{"formula": "H₂ adsorbed on Mo(110) with a precoverage of 2.7 N(CH₃)₂ nm⁻²", "case": "A = 1.12 nm²", "xc": "optB88-vdW//rev-vdW-DF2", "remark": "the same calculation in rev-vdW-DF2 missed its lab check on clean surfaces; an adsorbed state may be short-lived; it may split as it lands", "coverage-induced change in adsorption energy from the clean surface (positive if weaker) [eV]": 0.00}
{"formula": "PF₃ adsorbed on Ru(0001) with a precoverage of 5.7 CO nm⁻²", "case": "A = 1.59 nm²", "xc": "RPBE//rev-vdW-DF2", "remark": "the same calculation in rev-vdW-DF2 missed its lab check on clean surfaces; the clean surface's cell may differ in width", "coverage-induced change in adsorption energy from the clean surface (positive if weaker) [eV]": 0.53}
{"formula": "Ir(acac)3 on Ir(111) precovered with 15.5 × 10¹⁴ Si atoms/cm²", "case": "1.61 nm² cell, acac: acetylacetonate", "xc": "r2SCAN+rVV10//rev-vdW-DF2", "remark": "the same calculation in rev-vdW-DF2 missed its lab check on clean surfaces; it binds differently on the clean surface", "coverage-induced change in adsorption energy from the clean surface (positive if weaker) [eV]": 2.27}
{"formula": "NH₃(ads) on Rh(111) with an initial EtCp coverage of 1.9 per nm²", "case": "A = 1.57 nm²", "xc": "RPBE//rev-vdW-DF2", "remark": "the same calculation in rev-vdW-DF2 missed its lab check on clean surfaces; the clean surface's cell may differ in width", "coverage-induced change in adsorption energy from the clean surface (positive if weaker) [eV]": 0.55}